We ran PBE0-D3(BJ)//ωB97X-D3(BJ) on the gas-phase protolysis SnCl4 + N2H4 → Sn(NH2NH)Cl3 + HCl (remark: the same calculation in ωB97M-V missed its lab check on activation energies; the saddle lies below the separated products) and found that its enthalpy of activation at 298 K (singlet pathway, from separated reactants) is 40.6 kJ mol⁻¹.
When the gas-phase reaction Al(CH3CH(CH2)CH3)I2 → AlHI2 + CH3C(CH2)CH3 is calculated with r²SCAN-D4//PBE0-D3(BJ) (remark: the same calculation in ωB97M-V missed its lab check on main-group barriers; the saddle lies below the separated products), the enthalpy of activation at 298 K for a single step is 92.9 kJ mol⁻¹.
We ran r²SCAN-D4//ωB97X-D3(BJ) on the gas-phase oxygen transfer Ir(EtCp) + N2O → IrO(EtCp) + N2 (remark: the same calculation in ωB97M-V missed its lab check on activation energies; strong spin-orbit coupling is left out) and found that its transition-state enthalpy relative to the separated reactants at 298 K for the triplet pathway is -141.5 kJ mol⁻¹.
We ran PW6B95-D3(BJ)//ωB97X-D3(BJ) on the homogeneous gas reaction in which IrF6 and Al(CH3)2Cl swap ligands to yield IrClF5 and Al(CH3)2F (remark: not checked against measurements; the saddle lies below the separated products; strong spin-orbit coupling is left out) and found that its ΔH_act at 298 K (quartet PES, separated reactants as zero) is -85.8 kJ mol⁻¹.